DFT results

[r2SCAN on HSE06 geometries] monoclinic HfO2 (P21/c), C on O's site next to Lu on Hf's site, charge +2, spin 1/2, on the O site with 3 Hf at a mean 2.08 Å, about C1 symmetry, nucleus: Hf with 6 O at 2.03 to 2.28 Å and 1 C at 2.50 Å, 2.5 Å from the atom with the most spin (remark: the isotropic part lacks core polarization): isotropic ¹⁷⁷Hf hyperfine coupling a = 58.1 MHz, axial ¹⁷⁷Hf hyperfine coupling b (A∥ = a + 2b) = 6.09 MHz